rhombohedral Ga5Al2P4As3 (space group R3m), Ge_Al (next to 1 As and 3 P), 1 of 6 replaced | DFT-LDA (remark: doubtful) | net spin magnetic moment per cell: 0.162 μ_B | maximum atom-resolved spin moment: 0.024 μ_B
triclinic TiGeSe6 (space group P-1), Y_Ti, 1 of 4 replaced | rVV10 (remark: doubtful) | net spin magnetic moment per cell: 0.441 μ_B | maximum atom-resolved spin moment: 0.059 μ_B
rhombohedral InAlO3 (space group R3), Zn_Al (site 2 of 2), 1 of 8 replaced | r²SCAN | net spin magnetic moment per cell: 0.999 μ_B | maximum atom-resolved spin moment: 0.127 μ_B
tetragonal Ba5Bi2O2 (space group P4/mmm), neutral V_Ba (13-fold site), 36-atom supercell | GGA-PBEsol (remark: doubtful) | net spin magnetic moment per cell: 0.225 μ_B | maximum atom-resolved spin moment: 0.020 μ_B
β-Li3TaO4, Re_Ta, 1 of 4 replaced | DFT-LDA | net spin magnetic moment per cell: 2 μ_B | maximum atom-resolved spin moment: 1.275 μ_B
rhombohedral Cs2NaCoF6 (space group R-3m), Sr_Na, 1 of 4 replaced | r²SCAN | net spin magnetic moment per cell: 15 μ_B | maximum atom-resolved spin moment: 3.188 μ_B
rhombohedral ordered Cd0.25Zn0.75S0.5Se0.5 (space group R3m), neutral V_Cd, 32-atom supercell | r²SCAN (remark: doubtful: the moment doesn't fit the electron count, so bands are partly filled on this k-mesh) | net spin magnetic moment per cell: 1.266 μ_B | maximum atom-resolved spin moment: 0.200 μ_B
orthorhombic ordered Sc0.5In0.25Al0.25N (space group Pmm2), C_N (site 1 of 8), with 6.25% carbon | GGA-PBEsol (remark: doubtful: the moment doesn't fit the electron count, so bands are partly filled on this k-mesh) | net spin magnetic moment per cell: 0.552 μ_B | maximum atom-resolved spin moment: 0.130 μ_B
monoclinic NaLaCoWO6 (space group P21/m), neutral V_Na, 40-atom supercell | r²SCAN | net spin magnetic moment per cell: 13 μ_B | maximum atom-resolved spin moment: 2.770 μ_B
monoclinic ordered Mg0.375Cd0.25Zn0.375S (space group Pm), P_S (site 6 of 8), 1 of 16 replaced | GGA-PBEsol (remark: doubtful: the cell isn't fully relaxed) | net spin magnetic moment per cell: 0.556 μ_B | maximum atom-resolved spin moment: 0.162 μ_B
BeGePAs (space group I212121), neutral P vacancy, 64-atom cell | r²SCAN | net spin magnetic moment per cell: 1 μ_B | maximum atom-resolved spin moment: 0.131 μ_B
Pd3Ni (space group P4/mmm), neutral Pd-on-Ni antisite, 32-atom cell | HISS (remark: doubtful: the run may have ended in a false, metastable or unconverged electronic or spin state) | net spin magnetic moment per cell: 14.92 μ_B | maximum atom-resolved spin moment: 1.465 μ_B
triclinic HFeO2 (space group P1), Co_Fe (site 2 of 2), 1 of 16 replaced | EV93 | net spin magnetic moment per cell: 0.992 μ_B | maximum atom-resolved spin moment: 3.850 μ_B
graphite (C) (space group P63/mmc), Cl substituting for C (site 2 of 2), 2.78% Cl | LC-ωPBE (remark: doubtful: a missing or small moment may come from starting with too little spin, or none) | net spin magnetic moment per cell: 0.000 μ_B | maximum atom-resolved spin moment: 0.000 μ_B
orthorhombic ICl (space group Cmcm), Te_I, 1 of 16 replaced | r²SCAN+rVV10 | net spin magnetic moment per cell: 1 μ_B | maximum atom-resolved spin moment: 0.462 μ_B
cubic Li2O (space group Fm-3m), Ru_Li, 1 of 32 replaced | r²SCAN | net spin magnetic moment per cell: 3 μ_B